hafnium oxide HfO2 in Pa-3 by HSE => strong-absorption onset (α = 10 μm⁻¹) 6.494 eV, optical reflectance for 589 nm light 12.80 %, refractive index at a wavelength of 589 nm 2.114, k (589 nm) 0.000, refractive index at a wavelength of 193 nm 3.098, k (193 nm) 0.066; vs experimental value: HfO2 (phase not stated): refractive index = 2.08 (at 600 nm, 298 K)
zinc mercury sulfide ZnHg2S3 in Cc by r2SCAN0 => strong-absorption onset (α = 10 μm⁻¹) 2.474 eV, optical reflectance for 589 nm light 22.56 %, refractive index at a wavelength of 589 nm 2.808, k (589 nm) 0.057, refractive index at a wavelength of 193 nm 2.304, k (193 nm) 1.036
MgK2Cl2I2 in I4/mmm by MN12-SX => strong-absorption onset (α = 10 μm⁻¹) 6.015 eV, optical reflectance for 589 nm light 8.054 %, refractive index at a wavelength of 589 nm 1.792, k (589 nm) 0.000, refractive index at a wavelength of 193 nm 2.444, k (193 nm) 0.234
HfV2WO10 in P4, at 7.5 GPa by GGA-PBEsol => strong-absorption onset (α = 10 μm⁻¹) 3.138 eV, optical reflectance for 589 nm light 21.50 %, refractive index at a wavelength of 589 nm 2.721, k (589 nm) 0.139, refractive index at a wavelength of 193 nm 1.840, k (193 nm) 1.324
zinc mercury vanadium oxide ZnHgV2O7 in C2/m, C2 site ordering, fraction of unlike pairs = 67% by GGA-PBEsol => strong-absorption onset (α = 10 μm⁻¹) 2.408 eV, optical reflectance for 589 nm light 24.34 %, refractive index at a wavelength of 589 nm 2.925, k (589 nm) 0.237, refractive index at a wavelength of 193 nm 1.628, k (193 nm) 1.487
SeO2 in Pmc21, -1% biaxial strain in the (010) plane by r2SCAN+D3(BJ) => strong-absorption onset (α = 10 μm⁻¹) 4.473 eV, optical reflectance for 589 nm light 13.75 %, refractive index at a wavelength of 589 nm 2.179, k (589 nm) 0.000, refractive index at a wavelength of 193 nm 2.296, k (193 nm) 1.288; vs experimental value: unstrained SeO2 (P42/mbc): refractive index = 1.76 (at 589 nm)
lanthanum lutetium tantalum oxide LaLu2TaO7 in Cmcm by r²SCAN => strong-absorption onset (α = 10 μm⁻¹) 4.755 eV, optical reflectance for 589 nm light 13.56 %, refractive index at a wavelength of 589 nm 2.166, k (589 nm) 0.000, refractive index at a wavelength of 193 nm 2.464
K2SnCl4I2 in I4/mmm, on the lattice of Rb2SnCl4I2 by GW (G0W0@r2SCAN) => strong-absorption onset (α = 10 μm⁻¹) 4.861 eV, optical reflectance for 589 nm light 7.337 %, refractive index at a wavelength of 589 nm 1.743, k (589 nm) 0.000, refractive index at a wavelength of 193 nm 1.899, k (193 nm) 0.058
francium rubidium potassium chloride FrRbK2Cl4 in P2/m by r²SCAN => strong-absorption onset (α = 10 μm⁻¹) 6.327 eV, optical reflectance for 589 nm light 5.371 %, refractive index at a wavelength of 589 nm 1.603, k (589 nm) 0.000, refractive index at a wavelength of 193 nm 1.954, k (193 nm) 0.179
GaIn2N3 in Imm2 by r²SCAN => strong-absorption onset (α = 10 μm⁻¹) 2.203 eV, optical reflectance for 589 nm light 20.12 %, refractive index at a wavelength of 589 nm 2.535, k (589 nm) 0.445, refractive index at a wavelength of 193 nm 2.254, k (193 nm) 1.316
MgZnGa2Al2O8 in Imm2, -1.5% biaxial strain in the (001) plane, other dimensions held by GGA-PBEsol => strong-absorption onset (α = 10 μm⁻¹) 4.841 eV, optical reflectance for 589 nm light 10.08 %, refractive index at a wavelength of 589 nm 1.931, k (589 nm) 0.000, refractive index at a wavelength of 193 nm 2.102, k (193 nm) 0.350
sodium lithium copper carbide Na2LiCu3C6 in R32, at the lattice parameters of Na2LiAu3C6 by DSH => strong-absorption onset (α = 10 μm⁻¹) 5.010 eV, optical reflectance for 589 nm light 7.797 %, refractive index at a wavelength of 589 nm 1.775, k (589 nm) 0.000, refractive index at a wavelength of 193 nm 1.721, k (193 nm) 0.704
magnesium oxide MgO in R3m by HSE => strong-absorption onset (α = 10 μm⁻¹) 5.722 eV, optical reflectance for 589 nm light 5.652 %, refractive index at a wavelength of 589 nm 1.624, k (589 nm) 0.000, refractive index at a wavelength of 193 nm 1.856, k (193 nm) 0.235; vs experimental value: MgO (periclase, Fm-3m): refractive index = 1.737 (single crystal, at 589 nm, synthetic)
Y2SiCrO8 in I-4 by mTASK => strong-absorption onset (α = 10 μm⁻¹) 2.315 eV, optical reflectance for 589 nm light 17.08 %, refractive index at a wavelength of 589 nm 2.379, k (589 nm) 0.243, refractive index at a wavelength of 193 nm 1.855, k (193 nm) 0.613
HgK2SiSSe3 in Cm by r²SCAN => strong-absorption onset (α = 10 μm⁻¹) 2.264 eV, optical reflectance for 589 nm light 24.68 %, refractive index at a wavelength of 589 nm 2.962, k (589 nm) 0.181, refractive index at a wavelength of 193 nm 2.233, k (193 nm) 1.245
Pb6S2SeTe3 in C2/m by HSE => strong-absorption onset (α = 10 μm⁻¹) 1.768 eV, optical reflectance for 589 nm light 53.47 %, refractive index at a wavelength of 589 nm 6.163, k (589 nm) 1.292, refractive index at a wavelength of 193 nm 0.854, k (193 nm) 1.486